Calculated properties

crystal; space group; system; theory; remark; result
Mg3Hf2TiIr3Ga3; Imm2, orthorhombic; +2.4% equibiaxial strain in (001); PBEsol; -; "energy relative to the unstrained structure 5.791 meV atom⁻¹; ⟨σ_∥⟩ (tension positive) 2.582 GPa"
Ga3NSb2; Pmm2, orthorhombic; -; PBEsol; -; volume per atom 21.6 Å^3/atom
TiMo5Sb2; P-4m2, tetragonal; -; MACE-MPA-0 (machine-learned potential); without LO-TO splitting; highest optical phonon frequency at Γ 233 cm^-1
C5Ge3Si2; R3m, rhombohedral; -; r²SCAN; -; formation energy per atom 0.56 eV/atom
FrLi3S2; P-3m1, trigonal; +2% equibiaxial strain in (10-10); HSE06; -; calculated band gap 3.47 eV
Rh2CuNi3; Cmmm; -; PET-OMat-S (machine-learned potential); -; formation energy per atom 0.11 eV/atom
TlCu2InCl6; R-3, rhombohedral; at 2 GPa; HSE06; -; lowest Γ-point phonon frequency excluding acoustic modes (imaginary reported as negative) 38.13 cm^-1
NiSnTe2; R-3m; -; rSCAN; -; formation energy per atom -0.07 eV/atom
Y2CrN; R-3m, rhombohedral; +1.5% equibiaxial strain in (0001); PBEsol; -; lowest Γ-point phonon frequency excluding acoustic modes (imaginary reported as negative) 105.8 cm^-1
NaAg2InCl6; R3, rhombohedral; -3% equibiaxial strain in (0001); MACE-MPA-0 (machine-learned potential); -; volume per atom 25.1 Å^3/atom
Cu6GaGe; P-6m2, hexagonal; -; SevenNet-0 (machine-learned potential); -; formation energy per atom -0.05 eV/atom
Cd3ZnSe3Te; Cm, monoclinic; -; HSE06; -; calculated minimum direct energy gap 1.328 eV
AlGaTe3; Cc; +1% biaxial strain in the (100) plane; r²SCAN; without LO-TO splitting; highest optical phonon frequency at Γ 335 cm^-1
Pd2Cl3F5; Cm, monoclinic; -; r²SCAN; -; "highest Γ-point phonon frequency of the simulation cell 642.6 cm^-1; formation energy referenced to the I41md phases of PdF4 and PdCl4 15.71 meV atom⁻¹"
Zn2GeSiN4; I-4, tetragonal; -2% equibiaxial strain in (001); HSE06; -; calculated minimum direct energy gap 4.205 eV
Ti3TaNb2Mo3Al3; Cmm2; -; r²SCAN; -; "density of states within about 0.4 eV of the Fermi energy 0.525 states/eV per atom; highest Γ-point phonon frequency of the simulation cell 329.1 cm^-1; formation energy referenced to the P4mm phases of TiNbMoAl and TiTaMoAl 0.395 meV atom⁻¹"
Zn2SnSiP4; I-4; -; LDA; -; electron effective mass 0.43 m₀
Gd3RhZn2; P4/mmm, tetragonal; -; PET-OMat-S (machine-learned potential); -; formation energy per atom -0.50 eV/atom
SrNiRuGe2; I-4m2, tetragonal; +1.5% equibiaxial strain in (001); MACE-MPA-0 (machine-learned potential); -; lowest Γ-point phonon frequency excluding acoustic modes (imaginary reported as negative) 105.0 cm^-1
Nb2Ta4Mo3; P-3m1, trigonal; at the lattice parameters of Nb2W4Mo3; HISS; -; density of states within about 0.2 eV of the Fermi energy 0.732 states/eV per atom
TiGeO4; I41/a; -; PBEsol; without LO-TO splitting; highest optical phonon frequency at Γ 786 cm^-1
VPt; P4/nmm, tetragonal; -; PBEsol; -; "density of states within about 0.4 eV of the Fermi energy 0.911 states/eV per atom; highest Γ-point phonon frequency of the simulation cell 276.8 cm^-1"
Y2Rh2Cu; Immm, orthorhombic; -; AM05; doubtful: it includes the strain energy of another functional's geometry; formation energy per atom -0.59 eV/atom
WMoCuAl9; P312, trigonal; -; MS0; -; volume per atom 14.9 Å^3/atom